| formula | space group | theory | result |
|---|---|---|---|
| MgHfIrGa | F4̄3m | r²SCAN | electrons per atom (filled shells, Ga 4p) 2.7; band centre from the Fermi level (filled shells, Ga 4p) -3.37 eV |
| Fe₃Pd₆Cu₂ | C2/m | r²SCAN | electrons per atom (filled shells, Fe 3d) 6.5; band centre from the Fermi level (filled shells, Fe 3d) -3.57 eV; electrons per atom (filled shells, Pd 4d) 9.4; band centre from the Fermi level (filled shells, Pd 4d) -3.19 eV; electrons per atom (filled shells, Cu 3d) 9.8; band centre from the Fermi level (filled shells, Cu 3d) -2.61 eV |
| Y2Cu3Ga5 | P-4m2 | r²SCAN | electrons per atom (filled shells, Ga 4p) 2.5; band centre from the Fermi level (filled shells, Ga 4p) -3.19 eV |
| C₁₇H₁₄O₆ | P1̄ | r2SCAN+rVV10 | electrons per atom (filled shells, C 2p) 2.6; band centre from the valence band top (filled shells, C 2p) -5.47 eV; electrons per atom (filled shells, H 1s) 0.6; band centre from the valence band top (filled shells, H 1s) -6.12 eV; electrons per atom (filled shells, O 2p) 4.3; band centre from the valence band top (filled shells, O 2p) -4.93 eV |